## a shorted capacitor of tetragonal (P4mm) PbZr0.5Ti0.5O3 (001) between Ni-ended NiAl(001) electrodes, 16 cation planes thick, ending in (Zr,Ti)O2 below and PbO above, ordered alloy, CsCl-type NiAl strained to fit the film, abrupt single-domain model, polarized toward the top interface, planes counted from the interface that the polarization points away from
r²SCAN+rVV10 results
remark: not checked against measurements
density of states at the Fermi level in cation plane 13: 0.00076 per eV per cation
density of states at the Fermi level in cation plane 14: 0.0076 per eV per cation
density of states at the Fermi level in cation plane 15: 0.018 per eV per cation
density of states at the Fermi level in cation plane 16: 0.12 per eV per cation